At the r2SCAN+rVV10 level, ThCa<sub>2</sub>P<sub>2</sub> in R-3m, no. 166 shows a ΔH<sub>f</sub> of -1.31 eV per atom.

At the r2SCAN+U level, CuMoF8 in P21 shows a ΔH<sub>f</sub> of -2.32 eV per atom.

At the DFT (PBE) level, Al<sub>2</sub>Li<sub>14</sub>Si<sub>3</sub> in R-3m, no. 166 shows a ΔH<sub>f</sub> of -0.21 eV per atom.

At the r2SCAN+rVV10 level, bromine trifluoride in Cmc2<sub>1</sub>, no. 36 shows a ΔH<sub>f</sub> of -0.96 eV per atom.

At the r2SCAN meta-GGA level, NiLuGe<sub>3</sub> in Cmmm, no. 65 shows a ΔH<sub>f</sub> of -0.52 eV per atom.

According to r2SCAN+rVV10, Na2PtPb in P63/mmc has a ΔH<sub>f</sub> of -0.29 eV per atom.

At the r2SCAN meta-GGA level, LiFeF4 in R-3 shows a ΔH<sub>f</sub> of -2.76 eV per atom.

According to r2SCAN meta-GGA, Bi<sub>2</sub>Sn<sub>2</sub>Pt<sub>3</sub> in P6<sub>3</sub>/mmc, no. 194 has a ΔH<sub>f</sub> of -0.41 eV per atom.

According to optB86b-vdW, SnThMgBr<sub>8</sub> in I-4, no. 82 has a ΔH<sub>f</sub> of -1.38 eV per atom.

At the r2SCAN meta-GGA level, GaCo<sub>4</sub>Ca<sub>2</sub>Si<sub>3</sub> in P4mm, no. 99 shows a ΔH<sub>f</sub> of -0.46 eV per atom.

At the r2SCAN meta-GGA level, TaBiSrBaO<sub>6</sub> in F-43m, no. 216 shows a ΔH<sub>f</sub> of -2.70 eV per atom.

According to r2SCAN meta-GGA, Mn7WO12 in Im-3 has a ΔH<sub>f</sub> of -1.75 eV per atom.